crystal; case; functional; remark; result
TiN(111) with θ(O) = 1 at the next N sites and θ(H) = 1/3 on top of the O; reaction O-H* + AlMe3 → O-AlMe2* + CH4 (AlMe3 = trimethylaluminium), 0.93 nm² cell; rev-vdW-DF2//r2SCAN+rVV10; r2SCAN+rVV10 missed its lab check on barriers; "activation energy from the adsorbed state 0.18 eV; apparent barrier (transition state vs. separated reactants) -1.28 eV"
Si(111), with one F on each top Si atom; etch step (*Si)3Si• + CH3Cl(g) → (*Si)3SiCl + CH3(g) (the dangling bond taking Cl from CH3Cl), 1.15 nm² cell; RPBE//r2SCAN+rVV10; "r2SCAN+rVV10 missed its lab check on barriers; semilocal DFT tends to lower or remove radicals' barriers"; "activation barrier relative to the adsorbed state 0.25 eV; energy of the transition state relative to the isolated reactants 0.30 eV; ETS − E_products(ads) 0.46 eV; overall activation energy with desorption included, taken as the largest climb from any state to a later one 0.30 eV"
α-cristobalite SiO2(101) with 4.9 single silanols per nm²; "reaction O-Hf(C5H5)(NMe2)2* + O3 → O-Hf(C5H5)(NMe2)(NMeCH2-OOOH)* (oxidant's insertion; following O-H* + HfCp(NMe2)3 → O-Hf(C5H5)(NMe2)2* + HNMe2; the grafted Hf is bonded to one O of the surface), 1.63 nm² cell"; HSE06-D3(BJ)//r2SCAN+rVV10; "not checked against measurements; a barrierless path may exist; a higher saddle may lie on the way; a lower path may exist; an electron probably moves on adsorption; its electronic state is in doubt; one determinant describes ozone poorly; the surface has already gained unpaired spins"; "activation barrier relative to the adsorbed state 0.48 eV; ΔE‡_overall, largest rise from any state to a subsequent one 0.48 eV"
β-Si3N4(0001) with 6.0 NH2 and 6.0 NH per nm²; "etch step (*N)2(*NH)SnF + H2O(g) → (*N)2SnF(OH)···*NH2 (H2O adding across the Sn-N back bond (to *NH); Sn in place of the reacting Si atom), 1.50 nm² cell"; r2SCAN+rVV10; this method missed its lab check on barriers; "activation barrier relative to the adsorbed reactants 0.57 eV; E(TS) − E(separated reactants) 0.00 eV; back-reaction barrier 0.94 eV; effective activation energy Ea,eff (greatest rise from any state to any later state) 0.57 eV"